Relaxed structures from a DFT study of these cases:
- a regular Si-Si bond with added 2 H near the interface of Si4O5N2 on Si(001)
- a regular Si-Si bond near the interface of Si4O5N2 on Si(001)

They can include metastable forms and reference structures, such as a clean host or a free molecule. Learned potentials proposed many of the starting structures, and made any amorphous part.

A periodic cell (H8N22O54Si154), relaxed in r2SCAN:
238
Lattice="11.5491 0 0 0 11.5491 0 -0.5436 -0.5228 28.8671" pbc="T T T"
O 10.884 7.266 0.143
O 0.388 11.313 0.283
O 3.29 11.325 0.322
Si 10.297 11.398 0.504
Si 9.205 3.782 0.582
O 5.229 6.041 0.603
Si 4.574 7.522 0.648
Si 4.931 11.245 0.606
Si 2.228 3.557 0.694
Si 9.446 7.432 0.99
Si 2.275 7.569 1.013
Si 1.83 11.329 1.12
Si 4.813 3.407 1.204
Si 9.59 1.765 1.831
O 5.545 8.094 1.828
Si 9.547 9.561 1.96
Si 5.568 1.45 2.066
H 3.595 3.528 2.105
Si 5.548 5.363 2.102
Si 1.834 5.528 2.061
Si 1.833 1.788 2.238
Si 9.4 5.495 2.208
Si 5.52 9.677 2.3
Si 1.825 9.405 2.379
Si 7.614 1.712 3.265
Si 11.37 1.835 3.429
Si 11.421 5.553 3.423
Si 7.614 9.655 3.394
Si 3.686 5.632 3.549
Si 7.458 5.625 3.459
Si 11.341 9.441 3.512
Si 3.735 1.681 3.6
Si 3.684 9.567 3.757
Si 7.51 3.644 4.741
Si 7.517 7.629 4.732
Si 7.592 -0.068 4.828
Si 11.359 7.49 4.817
Si 11.37 11.43 4.793
Si 3.723 3.679 4.88
Si 11.391 3.696 4.857
Si 3.7 7.543 4.927
Si 3.662 11.445 5.068
Si 9.486 -0.113 6.203
Si 1.77 3.682 6.219
Si 5.648 3.667 6.211
Si 9.429 3.697 6.166
Si 1.728 7.542 6.21
Si 9.422 7.54 6.157
Si 5.655 7.564 6.209
Si 5.674 11.417 6.237
Si 1.678 -0.114 6.257
Si 9.426 5.627 7.545
Si 9.456 9.482 7.53
Si 1.733 1.787 7.608
Si 5.636 1.766 7.596
Si 9.464 1.792 7.575
Si 1.754 5.622 7.576
Si 5.656 5.621 7.555
Si 1.711 9.483 7.551
Si 5.636 9.483 7.576
Si 3.687 1.754 8.921
Si 7.545 1.76 8.948
Si 3.705 5.633 8.918
Si 11.364 5.629 8.927
Si 3.657 9.497 8.879
Si 7.552 9.491 8.93
Si 11.365 9.495 8.921
Si 11.376 1.784 8.96
Si 7.54 5.627 8.953
Si -0.167 -0.151 10.322
Si 3.666 -0.165 10.287
Si 7.533 -0.154 10.33
Si -0.169 3.698 10.298
Si 3.691 3.678 10.262
Si 7.528 3.682 10.281
Si -0.165 7.587 10.275
Si 3.667 7.596 10.258
Si 7.54 7.579 10.289
Si 9.443 3.646 11.622
Si 1.777 3.661 11.637
Si 5.602 3.687 11.632
Si 9.472 7.606 11.633
Si 5.589 7.661 11.614
Si 1.771 -0.166 11.693
Si 5.57 -0.157 11.667
Si 9.463 -0.147 11.691
Si 1.754 7.562 11.659
Si 9.486 5.615 12.847
Si 5.541 5.697 12.852
Si 5.566 1.761 13.021
Si 1.76 5.589 12.965
Si 1.751 1.76 13.063
Si 9.447 1.766 13.063
Si 1.807 9.466 13.083
Si 5.62 9.526 13.114
Si 9.455 9.497 13.078
Si 7.52 5.777 14.044
Si -0.209 5.439 14.252
Si 3.697 5.675 14.313
Si -0.179 1.714 14.444
Si 7.483 1.728 14.386
Si 3.677 1.817 14.441
Si -0.149 9.425 14.405
Si 3.716 9.463 14.53
Si 7.561 9.628 14.517
Si 7.329 3.862 15.288
Si -0.123 7.365 15.529
Si 7.531 7.552 15.592
Si -0.185 -0.23 15.815
Si 3.735 -0.097 15.819
Si -0.262 3.616 15.84
Si 3.612 3.81 15.752
Si 3.733 7.477 15.876
Si 7.624 -0.011 16.062
Si 9.067 3.859 16.75
Si 5.623 4.449 16.801
Si 9.488 7.083 16.774
Si 5.778 6.802 16.946
Si 1.684 6.879 16.931
Si 1.747 0.178 17.029
H 1.734 1.677 17.047
Si 1.703 4.373 17.07
Si 5.581 -0.039 17.311
N 9.285 5.428 17.413
Si 9.681 -0.033 17.485
O 8.303 2.761 17.783
O 1.365 7.841 18.233
O 5.359 10.11 18.207
O 6.04 3.958 18.35
N 5.652 1.345 18.433
N 9.773 7.632 18.414
O 6.275 6.977 18.506
O 9.48 10.234 18.462
O 10.233 1.121 18.551
Si 6.901 2.604 18.61
O 1.979 3.709 18.556
Si 9.697 6.006 18.948
Si 1.838 -0.056 19.363
Si 9.385 8.934 19.418
O 11.127 5.437 19.462
Si 4.422 9.938 19.548
N 3.555 -0.105 19.613
O 3.411 8.664 19.565
Si 1.802 8.37 19.69
Si 4.538 1.318 19.792
Si 7.13 7.065 19.883
N 1.039 1.484 19.961
Si 1.917 3.035 20.034
N 7.794 8.668 20.004
Si 10.862 1.32 20.054
O 7.401 2.331 20.117
N 8.477 5.926 20.123
N 1.179 9.987 20.053
N 3.48 2.52 20.573
O 1.349 7.098 20.683
O 7.56 -0.292 20.788
Si 0.437 5.696 20.821
O 10.365 9.017 20.762
O 5.409 9.709 20.808
O 10.601 -0.012 20.925
O 10.146 2.497 20.922
H 6.136 6.839 20.932
O 1.318 4.29 20.978
Si 7.014 9.755 21.054
Si 7.046 1.188 21.235
Si -0.108 10.183 21.181
N 5.366 1.152 21.344
Si 9.001 5.652 21.732
N 10.738 5.862 22.03
H 2.899 0.509 22.085
Si 3.876 1.601 22.07
O 8.605 4.162 22.227
Si 9.241 2.68 22.281
O 7.99 1.65 22.464
O 8.087 6.713 22.551
O 7.315 9.294 22.59
O 0.538 10.341 22.669
O 5.623 7.464 23.345
Si 7.217 7.842 23.303
O 3.945 2.034 23.641
O 10.146 2.477 23.597
Si 10.949 6.144 23.722
H 1.171 4.633 23.757
O 10.802 7.731 24.074
H 7.027 4.477 24.249
Si 0.987 10.876 24.158
N 0.83 5.406 24.315
O 3.184 8.12 24.308
O 2.488 -0.07 24.368
O 9.616 5.541 24.449
O 0.02 0.54 24.59
Si 4.668 7.548 24.647
Si 3.573 1.022 24.902
N 7.832 7.798 24.902
Si 10.476 1.662 24.952
N 7.028 5.087 25.054
N 0.847 9.483 25.137
O 4.517 6.068 25.341
Si 8.357 6.132 25.284
Si 10.88 8.747 25.345
O 4.898 0.226 25.389
O 9.763 9.908 25.443
Si 2.153 8.476 25.534
O 9.194 0.915 25.609
N 5.352 8.624 25.8
O 11.037 2.731 26.014
Si 1.326 5.495 25.972
Si 7.033 8.848 26.023
N 7.245 10.568 26.033
O 3.067 1.943 26.128
Si 5.683 5.215 26.098
O 1.763 7.041 26.18
H 7.647 2.981 26.3
Si 8.878 11.012 26.253
O 2.488 4.448 26.404
Si 5.863 -0.128 26.661
N 5.155 3.688 26.722
O 10.854 7.899 26.717
O 2.917 9.328 26.662
N 8.832 6.154 26.917
Si 3.473 3.277 26.992
N -0.039 5.217 27.013
Si 4.417 9.056 27.161
Si 6.578 2.815 27.273
O 6.254 1.235 27.433
Si -0.473 3.585 27.384
O 6.268 6.054 27.367
Si 10.428 6.49 27.407
O 7.43 8.39 27.539
O 9.199 11.018 27.846
Si 7.597 6.804 27.928
N 5.058 10.476 27.872
O 9.677 3.511 28.192
O 4.362 7.835 28.192
O 0.619 2.879 28.328
H 1.197 7.288 28.529
N 3.225 3.004 28.674
O 7.153 3.273 28.752

A periodic cell (H8N22O54Si154, charge +2), relaxed in r2SCAN:
238
Lattice="11.5491 0 0 0 11.5491 0 -0.5436 -0.5228 28.8671" pbc="T T T"
O 10.883 7.266 0.148
O 0.384 11.314 0.318
O 3.29 11.326 0.358
Si 10.29 11.404 0.502
Si 9.195 3.785 0.573
O 5.23 6.038 0.615
Si 4.58 7.522 0.649
Si 4.936 11.248 0.602
Si 2.22 3.552 0.681
Si 9.442 7.429 0.98
Si 2.276 7.567 1.009
Si 1.827 11.329 1.134
Si 4.81 3.403 1.202
Si 9.584 1.77 1.844
O 5.548 8.095 1.835
Si 9.536 9.557 1.969
Si 5.576 1.449 2.078
H 3.604 3.519 2.118
Si 5.558 5.359 2.104
Si 1.833 5.527 2.072
Si 9.401 5.497 2.212
Si 1.829 1.797 2.263
Si 5.519 9.672 2.314
Si 1.819 9.388 2.397
Si 7.618 1.711 3.278
Si 11.363 1.836 3.437
Si 11.419 5.546 3.424
Si 7.612 9.656 3.407
Si 3.688 5.612 3.547
Si 7.464 5.62 3.465
Si 11.329 9.447 3.515
Si 3.74 1.676 3.603
Si 3.675 9.559 3.768
Si 7.519 7.627 4.741
Si 7.594 -0.068 4.844
Si 7.51 3.645 4.754
Si 11.362 7.487 4.824
Si 11.368 11.426 4.812
Si 3.72 3.672 4.898
Si 11.387 3.698 4.873
Si 3.705 7.526 4.936
Si 3.666 11.436 5.082
Si 9.483 -0.111 6.218
Si 1.768 3.679 6.227
Si 5.649 3.663 6.22
Si 9.428 3.696 6.175
Si 1.731 7.54 6.211
Si 9.422 7.542 6.16
Si 5.658 7.561 6.214
Si 5.677 11.418 6.249
Si 1.678 -0.113 6.268
Si 9.43 5.627 7.549
Si 9.459 9.479 7.537
Si 1.735 1.787 7.621
Si 5.634 1.768 7.609
Si 9.466 1.794 7.586
Si 1.754 5.62 7.583
Si 5.651 5.618 7.561
Si 1.723 9.478 7.56
Si 5.637 9.481 7.583
Si 3.687 1.752 8.931
Si 3.704 5.634 8.922
Si 11.363 5.632 8.929
Si 3.664 9.495 8.889
Si 7.553 9.489 8.934
Si 11.366 9.494 8.922
Si 7.546 1.758 8.953
Si 11.374 1.781 8.966
Si 7.541 5.63 8.952
Si -0.161 -0.154 10.321
Si 3.668 -0.164 10.296
Si 7.534 -0.155 10.33
Si -0.165 3.7 10.297
Si 3.687 3.681 10.265
Si 7.527 3.685 10.278
Si -0.16 7.585 10.275
Si 3.669 7.591 10.263
Si 7.539 7.575 10.287
Si 9.444 3.645 11.618
Si 1.775 3.663 11.642
Si 5.603 3.687 11.632
Si 9.473 7.609 11.631
Si 5.593 7.66 11.62
Si 1.769 -0.168 11.698
Si 5.575 -0.159 11.672
Si 9.466 -0.152 11.686
Si 1.755 7.565 11.663
Si 9.489 5.615 12.838
Si 5.534 5.694 12.851
Si 5.567 1.765 13.02
Si 1.761 5.593 12.962
Si 1.753 1.76 13.061
Si 9.451 1.762 13.053
Si 1.81 9.465 13.087
Si 5.62 9.525 13.115
Si 9.456 9.497 13.074
Si 7.523 5.776 14.046
Si -0.209 5.44 14.255
Si 3.693 5.677 14.32
Si -0.18 1.71 14.447
Si 7.489 1.724 14.387
Si 3.676 1.815 14.445
Si -0.151 9.425 14.41
Si 3.718 9.465 14.535
Si 7.564 9.629 14.519
Si 7.324 3.859 15.282
Si -0.119 7.364 15.528
Si 7.53 7.552 15.586
Si 3.612 3.808 15.749
Si -0.18 -0.231 15.815
Si 3.734 -0.097 15.822
Si -0.256 3.616 15.833
Si 3.735 7.481 15.878
Si 7.624 -0.013 16.06
Si 9.065 3.856 16.757
Si 5.625 4.45 16.805
Si 9.488 7.078 16.782
Si 1.683 6.882 16.941
Si 1.747 0.178 17.039
H 1.725 1.677 17.033
Si 5.781 6.805 16.952
Si 1.706 4.372 17.081
Si 5.579 -0.038 17.322
N 9.286 5.423 17.41
Si 9.688 -0.033 17.497
O 8.299 2.756 17.774
O 1.36 7.848 18.231
O 5.357 10.108 18.202
O 6.046 3.958 18.343
N 5.65 1.347 18.431
N 9.769 7.629 18.411
O 6.284 6.975 18.502
O 9.48 10.227 18.454
O 10.235 1.124 18.55
Si 6.9 2.6 18.616
O 1.981 3.7 18.554
Si 9.695 6.003 18.956
Si 1.84 -0.057 19.378
Si 9.383 8.932 19.423
O 11.127 5.438 19.456
Si 4.422 9.935 19.55
N 3.558 -0.106 19.608
O 3.41 8.662 19.555
Si 1.802 8.37 19.695
Si 4.537 1.318 19.799
Si 7.129 7.064 19.891
N 1.04 1.482 19.961
Si 1.919 3.033 20.041
N 7.793 8.667 20.005
Si 10.862 1.32 20.062
O 7.404 2.327 20.117
N 8.475 5.923 20.124
N 1.18 9.986 20.057
N 3.481 2.518 20.576
O 1.348 7.096 20.678
O 7.56 -0.294 20.785
Si 0.436 5.696 20.822
O 10.367 9.012 20.759
O 5.409 9.706 20.806
O 10.598 -0.017 20.921
O 10.146 2.498 20.922
H 6.127 6.838 20.931
O 1.316 4.289 20.974
Si 7.014 9.755 21.057
Si 7.049 1.185 21.239
Si -0.11 10.18 21.185
N 5.368 1.152 21.346
Si 8.999 5.649 21.736
N 10.737 5.862 22.03
H 2.902 0.508 22.087
Si 3.879 1.601 22.077
O 8.603 4.16 22.228
Si 9.241 2.68 22.284
O 7.993 1.647 22.466
O 8.085 6.712 22.553
O 7.315 9.294 22.593
O 0.534 10.338 22.672
O 5.622 7.463 23.349
Si 7.215 7.842 23.305
O 3.946 2.032 23.649
O 10.149 2.478 23.599
Si 10.948 6.143 23.723
H 1.181 4.64 23.758
O 10.797 7.729 24.078
H 7.016 4.481 24.249
Si 0.984 10.873 24.161
N 0.829 5.406 24.32
O 3.18 8.121 24.317
O 2.486 -0.074 24.372
O 9.617 5.537 24.453
O 0.017 0.535 24.596
Si 4.664 7.548 24.648
Si 3.569 1.017 24.904
Si 10.475 1.66 24.949
N 7.83 7.796 24.906
N 7.026 5.081 25.062
N 0.844 9.482 25.143
O 4.513 6.069 25.348
Si 8.355 6.129 25.282
Si 10.877 8.746 25.347
O 4.893 0.223 25.399
Si 2.148 8.475 25.54
O 9.759 9.906 25.45
O 9.191 0.919 25.613
N 5.351 8.624 25.804
O 11.036 2.727 26.017
Si 1.324 5.496 25.974
Si 7.033 8.848 26.025
N 7.244 10.568 26.045
O 3.063 1.936 26.136
Si 5.679 5.216 26.099
O 1.762 7.04 26.195
Si 8.877 11.014 26.249
H 7.647 2.979 26.31
O 2.483 4.447 26.42
Si 5.863 -0.126 26.663
N 5.15 3.688 26.731
O 10.85 7.9 26.724
O 2.91 9.326 26.677
N 8.828 6.15 26.92
Si 3.47 3.273 26.984
N -0.041 5.216 27.02
Si 4.414 9.056 27.159
Si 6.571 2.812 27.273
O 6.246 1.234 27.449
Si -0.48 3.586 27.378
O 6.261 6.049 27.379
Si 10.424 6.491 27.405
O 7.426 8.39 27.546
Si 7.592 6.803 27.92
N 5.054 10.476 27.88
O 9.204 11.025 27.85
O 9.671 3.508 28.196
O 4.365 7.843 28.205
O 0.601 2.875 28.34
H 1.189 7.296 28.532
N 3.219 2.996 28.681
O 7.142 3.27 28.763

A periodic cell (H8N22O54Si154), relaxed in r2SCAN:
238
Lattice="11.5491 0 0 0 11.5491 0 -0.5436 -0.5228 28.8671" pbc="T T T"
H 6.441 3.601 0.233
O 10.898 7.262 0.167
O 0.371 11.347 0.309
O 3.28 11.319 0.318
Si 9.283 3.792 0.476
Si 10.276 11.4 0.514
Si 2.29 3.558 0.613
Si 4.92 11.245 0.625
O 5.145 6.007 0.674
Si 4.554 7.512 0.676
Si 5.217 3.382 0.97
Si 9.447 7.426 0.997
Si 2.253 7.59 1.021
Si 1.826 11.353 1.121
Si 9.526 1.778 1.798
O 5.541 8.091 1.836
Si 1.766 5.517 2
Si 9.527 9.56 1.962
Si 5.487 1.459 2.12
Si 1.84 1.844 2.205
Si 5.388 5.302 2.187
Si 9.28 5.471 2.175
Si 5.505 9.674 2.303
Si 1.794 9.426 2.383
Si 7.567 1.719 3.271
Si 11.34 1.872 3.381
Si 11.338 5.534 3.374
Si 7.593 9.656 3.398
Si 7.359 5.618 3.464
Si 11.313 9.452 3.515
Si 3.69 1.736 3.617
Si 3.551 5.613 3.57
Si 3.658 9.579 3.751
Si 7.478 7.625 4.729
Si 7.568 -0.061 4.828
Si 7.474 3.647 4.75
Si 11.35 3.705 4.845
Si 11.317 7.48 4.789
Si 11.344 11.459 4.767
Si 3.669 3.695 4.92
Si 3.646 7.55 4.921
Si 3.62 -0.081 5.051
Si 9.389 7.539 6.146
Si 1.642 -0.102 6.25
Si 9.466 -0.097 6.194
Si 1.714 3.686 6.235
Si 5.615 3.678 6.223
Si 9.396 3.701 6.167
Si 1.678 7.545 6.203
Si 5.611 7.565 6.199
Si 5.636 11.434 6.224
Si 9.399 5.633 7.545
Si 1.671 9.49 7.542
Si 9.431 9.488 7.515
Si 1.695 1.788 7.616
Si 5.602 1.773 7.6
Si 9.437 1.798 7.578
Si 1.717 5.632 7.582
Si 5.625 5.632 7.561
Si 5.593 9.492 7.561
Si 3.654 1.76 8.924
Si 7.516 1.767 8.948
Si 3.672 5.64 8.92
Si 11.331 5.637 8.935
Si 3.62 9.503 8.872
Si 7.52 9.5 8.913
Si 11.332 9.501 8.921
Si 11.342 1.787 8.97
Si 7.513 5.636 8.955
Si 3.636 -0.161 10.288
Si 7.506 -0.151 10.326
Si 11.353 -0.149 10.328
Si -0.195 3.704 10.305
Si 3.664 3.684 10.266
Si 7.503 3.689 10.283
Si -0.192 7.595 10.28
Si 3.639 7.605 10.258
Si 7.514 7.592 10.284
Si 1.753 3.667 11.644
Si 5.578 3.693 11.635
Si 9.418 3.653 11.628
Si 9.445 7.615 11.636
Si 5.564 7.67 11.613
Si 1.746 -0.162 11.698
Si 5.545 -0.152 11.667
Si 9.435 -0.144 11.695
Si 1.729 7.569 11.663
Si 9.464 5.624 12.852
Si 5.52 5.705 12.854
Si 5.546 1.766 13.024
Si 1.74 5.596 12.971
Si 1.731 1.765 13.069
Si 9.426 1.771 13.068
Si 1.787 9.471 13.09
Si 5.599 9.532 13.118
Si 9.432 9.503 13.085
Si 7.498 5.785 14.051
Si -0.228 5.447 14.258
Si 3.679 5.683 14.319
Si 7.463 1.734 14.392
Si 3.659 1.821 14.447
Si -0.168 9.43 14.41
Si -0.198 1.719 14.45
Si 3.698 9.468 14.537
Si 7.54 9.633 14.524
Si 7.314 3.869 15.296
Si -0.137 7.372 15.537
Si 7.516 7.557 15.602
Si -0.196 -0.225 15.822
Si 3.723 -0.092 15.829
Si -0.276 3.622 15.846
Si 3.598 3.817 15.757
Si 3.721 7.482 15.886
Si 7.611 -0.006 16.068
Si 9.055 3.867 16.757
Si 5.609 4.454 16.811
Si 9.476 7.091 16.784
Si 1.672 6.888 16.942
Si 1.736 0.178 17.041
Si 5.769 6.806 16.962
H 1.718 1.677 17.059
Si 1.691 4.378 17.079
Si 5.571 -0.035 17.321
N 9.278 5.435 17.423
Si 9.673 -0.028 17.492
O 8.292 2.767 17.787
O 1.359 7.855 18.243
O 5.355 10.114 18.219
N 5.644 1.349 18.442
O 6.029 3.961 18.358
N 9.772 7.638 18.423
O 6.276 6.974 18.52
O 9.475 10.24 18.473
O 10.229 1.129 18.552
Si 6.892 2.607 18.618
O 1.975 3.71 18.562
Si 9.7 6.011 18.956
Si 1.836 -0.053 19.377
Si 9.384 8.94 19.43
O 11.132 5.444 19.467
N 3.553 -0.102 19.626
O 3.409 8.669 19.576
Si 4.422 9.941 19.563
Si 1.8 8.377 19.702
Si 4.534 1.321 19.805
Si 7.135 7.064 19.896
N 1.037 1.488 19.969
Si 1.919 3.037 20.042
N 7.794 8.669 20.015
Si 10.859 1.327 20.055
O 7.396 2.334 20.123
N 8.486 5.928 20.137
N 1.18 9.992 20.077
N 3.479 2.523 20.586
O 1.355 7.101 20.691
O 7.558 -0.29 20.796
Si 0.445 5.7 20.826
O 10.364 9.025 20.776
O 5.41 9.71 20.822
O 10.592 -0.005 20.923
O 10.145 2.505 20.923
H 6.145 6.836 20.949
O 1.324 4.294 20.985
Si 7.017 9.756 21.067
Si 7.045 1.191 21.242
Si -0.114 10.196 21.198
N 5.365 1.154 21.355
Si 9.017 5.653 21.744
N 10.755 5.862 22.042
H 2.896 0.518 22.1
Si 3.878 1.605 22.087
O 8.617 4.165 22.242
Si 9.245 2.68 22.287
O 7.991 1.655 22.468
O 8.108 6.714 22.566
O 7.335 9.297 22.602
O 0.515 10.38 22.692
Si 7.243 7.845 23.317
O 5.649 7.472 23.355
O 10.153 2.46 23.598
O 3.958 2.033 23.66
H 1.266 4.686 23.733
Si 10.982 6.139 23.733
O 10.833 7.725 24.092
Si 0.988 10.901 24.181
H 7.049 4.482 24.28
N 0.875 5.413 24.319
O 3.215 8.146 24.304
O 2.496 -0.059 24.379
O 9.652 5.534 24.463
O 0.048 0.575 24.652
Si 4.69 7.557 24.654
Si 3.585 1.022 24.924
N 7.856 7.787 24.916
Si 10.464 1.672 24.972
N 7.072 5.069 25.102
N 0.865 9.497 25.146
O 4.547 6.074 25.336
Si 8.396 6.125 25.303
O 4.901 0.209 25.408
Si 10.906 8.743 25.361
O 9.779 9.896 25.447
Si 2.186 8.507 25.531
O 9.197 0.892 25.611
H 7.376 2.613 25.724
N 5.37 8.612 25.825
O 10.928 2.78 26.041
Si 1.394 5.523 25.97
Si 7.051 8.831 26.038
N 7.253 10.548 26.037
Si 5.702 5.221 26.112
O 3.087 1.942 26.156
O 1.818 7.068 26.179
Si 8.886 10.992 26.256
O 2.551 4.472 26.422
Si 5.87 -0.156 26.677
N 5.181 3.673 26.663
O 10.885 7.902 26.738
O 2.947 9.354 26.665
N 8.871 6.141 26.935
Si 6.635 2.725 26.973
Si 3.513 3.278 27.012
N 0.04 5.25 27.015
Si 4.431 9.037 27.188
O 6.265 1.211 27.442
Si -0.33 3.612 27.387
O 6.275 6.049 27.398
Si 10.467 6.49 27.43
O 7.457 8.375 27.549
O 9.202 11.001 27.848
Si 7.62 6.788 27.938
N 5.076 10.455 27.903
O 0.874 2.829 28.117
O 7.634 3.308 28.131
O 4.342 7.801 28.2
O 10.085 3.616 28.516
H 1.207 7.323 28.527
N 3.322 3.001 28.732

A periodic cell (H8N22O54Si154, charge +1, net moment 1 μB), relaxed in r2SCAN:
238
Lattice="11.5491 0 0 0 11.5491 0 -0.5436 -0.5228 28.8671" pbc="T T T"
H 6.449 3.605 0.239
O 10.902 7.261 0.173
O 0.373 11.344 0.33
O 3.283 11.32 0.341
Si 9.284 3.793 0.47
Si 10.275 11.402 0.516
Si 2.294 3.553 0.608
Si 4.926 11.248 0.625
O 5.148 6.005 0.684
Si 4.56 7.512 0.678
Si 5.221 3.382 0.968
Si 9.449 7.424 0.995
Si 2.256 7.588 1.02
Si 1.827 11.352 1.133
Si 9.525 1.781 1.806
O 5.546 8.093 1.841
Si 1.768 5.515 2.008
Si 9.523 9.556 1.969
Si 5.494 1.462 2.13
Si 1.839 1.848 2.22
Si 5.391 5.301 2.194
Si 9.282 5.47 2.178
Si 5.508 9.671 2.315
Si 1.794 9.415 2.395
Si 7.571 1.718 3.279
Si 11.339 1.873 3.386
Si 11.337 5.529 3.375
Si 7.596 9.656 3.409
Si 7.363 5.614 3.469
Si 11.309 9.455 3.518
Si 3.695 1.733 3.62
Si 3.55 5.604 3.574
Si 3.655 9.574 3.76
Si 7.48 7.622 4.736
Si 7.571 -0.063 4.838
Si 7.478 3.647 4.76
Si 11.321 7.477 4.793
Si 11.345 11.457 4.779
Si 3.67 3.691 4.931
Si 11.351 3.706 4.854
Si 3.65 7.541 4.929
Si 3.624 -0.086 5.061
Si 9.391 7.54 6.149
Si 9.466 -0.097 6.204
Si 1.715 3.684 6.241
Si 5.619 3.675 6.229
Si 9.398 3.7 6.174
Si 1.68 7.544 6.207
Si 5.615 7.563 6.205
Si 5.64 11.433 6.233
Si 1.643 -0.102 6.257
Si 9.404 5.633 7.549
Si 1.678 9.488 7.549
Si 9.435 9.487 7.521
Si 1.699 1.788 7.624
Si 5.604 1.772 7.608
Si 9.44 1.799 7.586
Si 1.72 5.63 7.587
Si 5.625 5.63 7.566
Si 5.597 9.491 7.567
Si 3.656 1.759 8.932
Si 3.675 5.64 8.925
Si 11.334 5.639 8.938
Si 3.625 9.502 8.879
Si 7.523 9.499 8.917
Si 11.335 9.5 8.924
Si 7.518 1.766 8.953
Si 11.344 1.786 8.976
Si 7.516 5.638 8.956
Si -0.19 -0.15 10.33
Si 3.641 -0.161 10.294
Si 7.51 -0.151 10.329
Si -0.189 3.705 10.306
Si 3.666 3.685 10.269
Si 7.506 3.691 10.284
Si -0.186 7.594 10.282
Si 3.643 7.603 10.262
Si 7.518 7.59 10.285
Si 1.756 3.669 11.649
Si 5.582 3.695 11.637
Si 9.421 3.654 11.628
Si 9.448 7.617 11.637
Si 5.569 7.67 11.617
Si 1.748 -0.162 11.703
Si 5.55 -0.153 11.671
Si 9.439 -0.145 11.695
Si 1.734 7.571 11.667
Si 9.47 5.624 12.851
Si 5.522 5.705 12.855
Si 5.551 1.769 13.025
Si 1.745 5.598 12.972
Si 1.736 1.765 13.07
Si 9.432 1.77 13.066
Si 1.793 9.471 13.094
Si 5.603 9.531 13.12
Si 9.438 9.503 13.085
Si 7.503 5.786 14.054
Si -0.224 5.448 14.262
Si 3.682 5.685 14.324
Si 7.47 1.734 14.395
Si -0.165 9.43 14.415
Si -0.194 1.718 14.454
Si 3.663 1.821 14.451
Si 3.703 9.469 14.542
Si 7.546 9.634 14.527
Si 7.318 3.869 15.295
Si -0.131 7.372 15.54
Si 7.521 7.558 15.602
Si -0.19 -0.225 15.823
Si 3.727 -0.092 15.832
Si -0.269 3.622 15.845
Si 3.603 3.817 15.758
Si 3.727 7.485 15.89
Si 7.616 -0.006 16.07
Si 9.059 3.866 16.761
Si 5.616 4.455 16.814
Si 9.481 7.089 16.79
Si 1.676 6.892 16.949
Si 1.74 0.178 17.047
Si 5.775 6.809 16.967
H 1.72 1.677 17.054
Si 1.698 4.378 17.085
Si 5.575 -0.034 17.328
N 9.283 5.434 17.424
Si 9.68 -0.027 17.499
O 8.296 2.764 17.785
O 1.361 7.859 18.245
O 5.359 10.114 18.218
N 5.648 1.35 18.443
O 6.037 3.961 18.356
N 9.774 7.638 18.424
O 6.285 6.975 18.521
O 9.479 10.238 18.471
O 10.236 1.131 18.553
Si 6.897 2.606 18.622
O 1.981 3.706 18.563
Si 9.703 6.01 18.962
Si 1.841 -0.053 19.386
Si 9.388 8.94 19.434
O 11.137 5.445 19.467
N 3.559 -0.102 19.626
O 3.414 8.669 19.573
Si 4.427 9.941 19.565
Si 1.805 8.379 19.707
Si 4.539 1.321 19.809
Si 7.139 7.064 19.902
N 1.043 1.488 19.971
Si 1.924 3.037 20.047
N 7.798 8.669 20.018
Si 10.864 1.328 20.06
O 7.403 2.333 20.124
N 8.49 5.928 20.14
N 1.185 9.993 20.083
N 3.485 2.523 20.589
O 1.36 7.101 20.691
O 7.563 -0.29 20.797
Si 0.449 5.7 20.828
O 10.369 9.024 20.776
O 5.415 9.709 20.823
O 10.596 -0.006 20.923
O 10.15 2.507 20.925
O 1.329 4.295 20.985
H 6.147 6.836 20.951
Si 7.021 9.757 21.071
Si 7.051 1.191 21.245
Si -0.111 10.196 21.202
N 5.371 1.155 21.358
Si 9.021 5.652 21.748
N 10.76 5.863 22.045
H 2.902 0.519 22.103
Si 3.885 1.606 22.091
O 8.621 4.165 22.246
Si 9.25 2.68 22.29
O 7.997 1.654 22.471
O 8.112 6.712 22.571
O 7.339 9.297 22.605
O 0.515 10.38 22.698
Si 7.247 7.845 23.32
O 5.653 7.472 23.36
O 10.161 2.459 23.599
O 3.965 2.031 23.666
H 1.279 4.694 23.735
Si 10.986 6.138 23.736
O 10.836 7.723 24.098
Si 0.99 10.9 24.185
H 7.05 4.485 24.282
N 0.88 5.413 24.325
O 3.218 8.148 24.312
O 2.499 -0.062 24.382
O 9.658 5.532 24.468
O 0.052 0.573 24.662
Si 4.693 7.558 24.657
Si 3.588 1.019 24.925
N 7.859 7.785 24.921
Si 10.468 1.671 24.973
N 7.076 5.066 25.109
N 0.868 9.497 25.152
O 4.551 6.075 25.343
Si 8.401 6.123 25.305
O 4.902 0.205 25.415
Si 10.909 8.742 25.365
Si 2.188 8.508 25.538
O 9.781 9.894 25.454
O 9.199 0.893 25.614
H 7.38 2.603 25.721
N 5.374 8.612 25.831
O 10.926 2.779 26.046
Si 1.399 5.524 25.973
Si 7.056 8.831 26.041
N 7.257 10.547 26.047
Si 5.706 5.222 26.116
O 3.09 1.938 26.161
O 1.822 7.068 26.19
Si 8.889 10.993 26.256
O 2.554 4.472 26.431
Si 5.875 -0.156 26.68
N 5.185 3.673 26.667
O 10.888 7.904 26.745
O 2.948 9.353 26.676
N 8.874 6.139 26.94
Si 6.638 2.722 26.967
Si 3.518 3.276 27.007
N 0.044 5.25 27.022
Si 4.434 9.037 27.189
O 6.265 1.211 27.448
Si -0.329 3.612 27.387
O 6.276 6.045 27.407
Si 10.47 6.49 27.431
O 7.459 8.375 27.555
Si 7.622 6.787 27.937
N 5.078 10.455 27.911
O 9.209 11.005 27.852
O 0.874 2.825 28.121
O 7.636 3.306 28.131
O 4.348 7.804 28.209
O 10.092 3.614 28.526
H 1.205 7.329 28.531
N 3.326 2.997 28.735
